DFT results

| Formula | Space group | Case | Method | Valence band maximum below the vacuum level [eV] |
|---|---|---|---|---|
| rock-salt cadmium(II) oxide(001) surface | - | 21.2 Å film | r2SCAN+D4 | 4.98 |
| TiTaO4 | - | (010)-oriented slab, about 11 Å thick (on the ordered crystal's own axes) | HSE06 | 4.71 |
| vanadium(IV) selenide | No. 187 | 2D sheet, 1 layer | SCAN+rVV10 | 5.90 |
| CaBiO2I(110) surface | No. 63 | 20.9 Å film | r2SCAN+rVV10 | 5.43 |